1. CsAs4F13 (space group I-4, tetragonal): r²SCAN mean Bader basin volume V_Bader of Cs 35.6 Å3, mean Bader basin volume V_Bader of As 15.1 Å3, mean Bader basin volume V_Bader of F 15.6 Å3
2. C7H5N (space group C2/c, monoclinic): r²SCAN+rVV10 energy offset between the first and second valence bands 0.13 eV
3. GaAs3O9 (space group Cc, monoclinic): r²SCAN formation energy relative to the convex hull 34 meV atom⁻¹, E_coh per atom 4.23 eV/atom, crystal density 4.20 g/cc
4. SrCuAs (space group I41md): r²SCAN electron occupation of the 3d subshell per copper atom 9.8, normalized first moment of the occupied Cu 3d projected density of states about the VBM -3.01 eV, electron occupation of the 4s subshell per arsenic atom 1.7, normalized first moment of the occupied As 4s projected density of states about the VBM -10.86 eV, electron occupation of the 4p subshell per arsenic atom 4.7, normalized first moment of the occupied As 4p projected density of states about the VBM -2.68 eV